Calculations on C5FeO5 (space group C2/c, no. 15) with r²SCAN+D3(BJ) yield a minimum first-shell distance around O of 1.140 angstrom and a distance from O to its farthest first-shell neighbor of 1.145 angstrom.
Calculations on ferberite (iron tungstate) with r²SCAN yield a minimum first-shell distance around O of 1.816 angstrom and a distance from O to its farthest first-shell neighbor of 2.119 angstrom.
Calculations on ordered CuIn0.5Al0.5O2 (space group P2/m, no. 10) with r²SCAN yield a minimum first-shell distance around O of 1.842 angstrom and a distance from O to its farthest first-shell neighbor of 2.185 angstrom.
With HSE06+D3, we obtain for C4H6N6O3 (space group C2/c, no. 15) a minimum first-shell distance around O of 0.992 angstrom and a distance from O to its farthest first-shell neighbor of 1.352 angstrom.
With HSE06+D3, we obtain for C2N4O4Te3 (space group C2/c) a minimum first-shell distance around O of 1.226 angstrom and a distance from O to its farthest first-shell neighbor of 1.242 angstrom.
With r²SCAN, we obtain for SnSiO4 (space group Cc) a minimum first-shell distance around O of 1.606 angstrom and a distance from O to its farthest first-shell neighbor of 1.640 angstrom.
Calculations on F8MgO2V2 (space group C2/m, no. 12) with HSE06+D3 yield a minimum first-shell distance around O of 1.544 angstrom and a distance from O to its farthest first-shell neighbor of 1.544 angstrom.
Calculations on InNbO8P2 (space group C2/m, no. 12) with HSE06 yield a minimum first-shell distance around O of 1.474 angstrom and a distance from O to its farthest first-shell neighbor of 1.552 angstrom.
With r²SCAN, we obtain for O8Ti3V (space group C222, no. 21) (biaxial ε_∥ = -0.75%, (100) plane) (remark: doubtful: the cells may be in different spin or electronic states, so their differences needn't come from the stated change) a minimum first-shell distance around O of 1.912 angstrom.